At the PET-MAD-S 1.6 (machine-learned potential) level, Mg2Zn4Se3S2Te (space group P1) shows a S-wave velocity of the polycrystalline material of 2.333 km/s and a Debye temperature ΘD from the average sound velocity of 270.8 K.
At the r²SCAN level, PbGe7 (space group Pmm2) shows an average volume per atom of 24.9 A^3/atom.
According to GGA-PBEsol, ScAsSSe3 (space group P1) has a VRH shear modulus G of 14.56 GPa, a Hill Young's modulus EH of 36.45 GPa, a Poisson's ratio (Hill) of 0.252, a longitudinal acoustic velocity (polycrystalline average) of 3.186 km/s and a S-wave velocity of the polycrystalline material of 1.835 km/s.
According to optPBE-vdW, GaAl3As3Sb (space group R3m) has a ΔEf of -0.40 eV per atom.